First-principles data

formula; symmetry; functional; result
Fe4Al3Ge; P4/mmm; r²SCAN; "density of electronic states g(E) within roughly 0.2 eV on either side of the Fermi level 0.847 states/eV per atom; degree of spin polarisation around EF -63.78 %; maximum site-projected spin moment 1.006 Bohr magnetons"
TaNb2Ga; P4/mmm; MS-PBEl; "density of electronic states g(E) within roughly 0.2 eV on either side of the Fermi level 0.525 states/eV per atom; average band velocity magnitude at EF 3.620 10⁵ m/s"